DFT results

DFT-r2SCAN gives Nb4Mn5Al in P4/mmm a states at the Fermi level of 0.40 per eV per atom.

DFT-r2SCAN gives Ti2PdIn in P2_1/m, No. 11 a states at the Fermi level of 0.54 per eV per atom.

DFT-r2SCAN predicts that CrPd5 in P-62m, No. 189 has a states at the Fermi level of 1.35 per eV per atom.

DFT-r2SCAN predicts that ZrVCo4 in F-43m, No. 216 has a states at the Fermi level of 0.87 per eV per atom.

DFT-r2SCAN gives Ti2CrPd in P4/mmm a states at the Fermi level of 0.63 per eV per atom.

DFT-r2SCAN predicts that Pd3SbTe in Pmc2_1, No. 26 has a states at the Fermi level of 0.57 per eV per atom.

DFT-r2SCAN predicts that Ag6Ga3Al2 in R-3m, No. 166 has a states at the Fermi level of 0.32 per eV per atom.

DFT-r2SCAN predicts that Ca5Ag4Zn in P4/mmm, No. 123 has a states at the Fermi level of 0.81 per eV per atom.

r2SCAN+rVV10 gives La3CSb in Pm-3m, No. 221 a states at the Fermi level of 0.71 per eV per atom.

DFT-r2SCAN predicts that Y6Pd5Cu in Cmmm, No. 65 has a states at the Fermi level of 0.60 per eV per atom.

DFT-r2SCAN predicts that Ca2Pd4Zn5 in Fmmm, No. 69 has a states at the Fermi level of 0.32 per eV per atom.

DFT-r2SCAN predicts that TaNiAu in Imm2, No. 44 has a states at the Fermi level of 0.52 per eV per atom.